Computed values

compound, system, theory, remark, BE(Cl 2p3/2) relative to E_vac of the surface prior to adsorption (single-line experimental calibration) [eV]
pristine (001) facet of m-ZrO2, "Cl atom (bonded to 2 Zr of the surface) of reacted SiMe3Cl (split into C3H9Si (on O) and Cl (on Zr)), at a coverage of 0.93/nm²", PBEsol ΔSCF on r2SCAN+rVV10 geometries, "its lab check passed, but had no case like this; the surface is metastable, as it has a lower form; other products may be lower", 204.14